Calculated properties

crystal & space group & functional & volume per atom [A^3/atom] \\
\hline
tetragonal Pd$_{12}$Mn$_3$V & P4/mmm & r²SCAN & 15 \\
Sr2Rh2Cu3 & C2/m & r²SCAN & 20 \\
orthorhombic Sn$_2$AgLiS$_4$ & Fmm2 & r²SCAN & 23 \\
orthorhombic CuSr$_2$S$_3$ & Immm & r²SCAN & 24 \\
tetragonal Tc$_3$P & I$\bar{4}$2m & r²SCAN & 14 \\
trigonal GaRh$_3$Hf$_2$ & P$\bar{3}$m1 & r²SCAN & 16 \\
cubic RhMn$_2$Si & F$\bar{4}$3m & r²SCAN & 13 \\
orthorhombic Ir$_3$Ni$_3$Mn$_2$ & Pmmm & r²SCAN & 13 \\